Q: What does HSE06 give for a nitrogen atom occupying an oxygen lattice site in polar orthorhombic hafnium(IV) oxide in Pca2₁, #29 (in its lowest form at each charge) (remark: not checked against measurements)?
A: The transition level above valence band (+1/0) is 1.81 eV, the pressure coefficient of the transition level's height above the valence band (+1/0) is -18 meV/GPa and the pressure coefficient of the transition level's depth below the conduction band (+1/0) is 27 meV/GPa.

Task: estimate the scalar-relativistic CCSD(T) result for the fluorine–strontium neutral-atom pair in isolation (lowest electronic state found, relative to the separate atoms) (remark: not checked against measurements).
Answer: interaction energy (1.6 Å apart) -1.770 eV and interaction energy (1.8 Å apart) -4.473 eV

Task: estimate the r²SCAN+rVV10 result for Co-doped, O-deficient tetragonal Hf₀.₅Zr₀.₅O₂ (P42/nmc) with Co on 6.25% of cation sites and compensating vacancies on 3.12% of O sites (stress-free, one quasi-random Hf15Zr15Co2O62 cell) (remark: this method missed its lab check).
Answer: mean static permittivity (at fixed strain) 39.3, lowest principal static permittivity (at fixed strain) 20.2, middle principal static permittivity (at fixed strain) 37.9 and highest principal static permittivity (at fixed strain) 60.0

Task: estimate the DD-PBE0 result for fluorine substituting for oxygen in amorphous indium gallium zinc oxide (In:Ga:Zn = 1:1:2) (at an O site originally bonded to Zn at 1.92 Å, Zn at 1.95 Å, In at 2.11 Å) (remark: a learned potential made the glass; not checked against measurements; one site in one model).
Answer: reaction energy of filling the O vacancy (negative if favourable) (from ½F2, charge 0 when empty and +1 when filled, Fermi level at the conduction band minimum) -3.77 eV and reaction energy of filling the O vacancy (negative if favourable) (from ½F2, charge +2 when empty and +1 when filled, Fermi level at the conduction band minimum) -4.82 eV

Task: estimate the r²SCAN+rVV10//rev-vdW-DF2 result for C₂H₅* → CH₃CH* + H* on Mo(111) (remark: the same calculation in rev-vdW-DF2 missed its lab check).
Answer: activation barrier from the adsorbed reactant 0.80 eV

Task: estimate the HSE06 on r²SCAN geometries result for an In atom (bonded to 5 O; to 6 O without the defect; 3.86 Å from the defect) at interstitial H (charge -1; as a hydroxyl; nearest metals Ga at 2.3 Å, Ga at 2.4 Å, Ga at 3.0 Å, Ga at 3.0 Å and Ga at 3.1 Å) in amorphous InGaZnO4 of low density (5.53 g/cm³) (remark: such values missed their lab check, which had only other elements; a learned potential made the glass; metals trap two of the electrons, and in HSE06 such forms are almost never as stable as charge +1; includes a lasting rearrangement of the glass).
Answer: quadrupole coupling C_Q of ¹¹⁵In 280 MHz

Q: What does ωB97M-V//ωB97X-D3(BJ) give for the gas-phase ion-pair formation e⁻ + SiMe3(iPr) → SiMe3⁻ + iPr⁺ + e⁻ (remark: not checked against measurements)?
A: The thermochemical threshold energy at 0 K is 10.00 eV.

Q: What does HSE06+D3(BJ) give for S on O's site near the interface of amorphous Al2O3 on monolayer MoS2 (1.0 Å into the amorphous Al2O3 from interface 1, at a site bonded to 3 Al) (remark: one site in one model)?
A: The net spin moment (charge state +2) is 0.00 μB, the length of the S atom's shortest bond, to S (charge state +2) is 2.02 Å and the intrinsic atomic orbital (IAO) charge of the S atom (charge state +2) is -0.21 e.